DFT results

When an O atom (neighbours Ga at 2.11 Å (which has 5 O), In at 2.16 Å (5 O), In at 2.18 Å (5 O), In at 2.20 Å (6 O); 3.09 Å from the defect) at an O vacancy (charge +2; the missing O was bonded to 1 Ga and 2 Zn; nearest metals Zn at 2.1 Å, Ga at 2.1 Å, Zn at 2.9 Å, In at 2.9 Å and Ga at 3.1 Å) in amorphous InGaZnO4 (cooled at 3 K/ps) (1 eV broadening, energy scale calibrated to ZnO's measured peak) is calculated with LAK with a full core hole on r2SCAN geometries (remark: not checked against measurements; a learned potential made the glass; includes a lasting rearrangement of the glass), the O K-edge σ_abs at peak 1 of 4 is 0.95 Mb, the oxygen K-edge photoabsorption cross section at peak 2 of 4 is 0.90 Mb, the O K-edge absorption cross section at the 3rd of 4 peaks is 0.41 Mb and the O K-edge absorption cross section at the 4th of 4 peaks is 0.35 Mb.

We ran r2SCAN with half a core hole on an O atom (neighbours Ga at 1.92 Å (which has 5 O), Zn at 1.95 Å (4 O), Zn at 2.02 Å (4 O), Zn at 2.15 Å (5 O)) in a-Ga-Zn-O (cation ratio Ga:Zn = 1:5) (defect-free, quenched sample 1, 1 eV broadening, energy scale calibrated to ZnO's measured peak) (remark: not checked against measurements; a learned potential made the glass) and found that its O K-edge σ_abs at peak 1 of 2 is 1.70 Mb and its oxygen K-edge photoabsorption cross section at peak 2 of 2 is 0.61 Mb.

We ran LAK with a full core hole on r2SCAN geometries on an O atom (of a hydroxyl; neighbours Ga at 2.00 Å (which has 4 O), In at 2.28 Å (5 O), Zn at 2.37 Å (5 O); H at 0.974 Å; 0.97 Å from the defect) at interstitial H (charge +1; as a hydroxyl; nearest metals Ga at 2.4 Å, Zn at 2.8 Å, In at 2.8 Å, In at 3.4 Å and In at 3.5 Å) in amorphous InGaZnO_x (In/Ga/Zn molar ratio 2/3/1) (1 eV broadening, energy scale calibrated to ZnO's measured peak) (remark: not checked against measurements; a learned potential made the glass) and found that its σ_abs at the only O K-edge peak is 1.55 Mb.

When an O atom (neighbours Ga at 1.84 Å (which has 4 O), Ga at 1.90 Å (5 O), Ga at 1.91 Å (3 O); 2.96 Å from the defect) at an O vacancy (charge 0; the missing O was bonded to 1 In and 2 Ga; nearest metals Ga at 1.3 Å, Ga at 1.7 Å, In at 2.5 Å, Ga at 3.1 Å and Ga at 3.4 Å) in amorphous InGaZnO_x (In/Ga/Zn molar ratio 1/4/1) (1 eV broadening, energy scale calibrated to ZnO's measured peak) is calculated with LAK with a full core hole on r2SCAN geometries (remark: not checked against measurements; a learned potential made the glass), the O K-edge σ_abs at peak 1 of 2 is 1.07 Mb and the oxygen K-edge photoabsorption cross section at peak 2 of 2 is 0.96 Mb.